Computed values

compound; space group; case; functional; result
NbCo2; P63/mmc; +1.6% biaxial strain in the (0001) plane; r²SCAN-L; "electronic density of states near the Fermi level (within about 0.4 eV) 1.430 states/eV per atom; spin polarization near the Fermi level -10.76 %; maximum site-projected spin moment 1.245 μ_B"
orthorhombic In3GaZn2Ba6; Immm, No. 71; -; r²SCAN; electronic density of states near the Fermi level (within about 0.4 eV) 0.721 states/eV per atom
orthorhombic InCd2Ag3Ba3Ge6; F222, No. 22; -; WC; electronic density of states near the Fermi level (within about 0.4 eV) 0.274 states/eV per atom
trigonal Sn3Nb2S3Se7; P3m1, No. 156; -; r²SCAN+rVV10; electronic density of states near the Fermi level (within about 0.4 eV) 0.299 states/eV per atom